Simulation summary

Compound, Symmetry, System, Functional, Remark, Result, expt.
MgCu2-type PuAl2, -, -, rMS-RPBEl, not the ground state, average volume per atom 20 Å³/atom, -
krypton, Im-3m, under an applied pressure of 1.5 GPa, HSE06+D3, -, cell parameter a 4.330 Å; density 3.429 g/cm^3; ⟨d_NN⟩ 3.750 Å; average distance from the Kr site to its 8 nearest neighbors 3.750 Å, "Kr (fcc, Fm-3m) at ambient pressure: density = 3.07 g/cm³"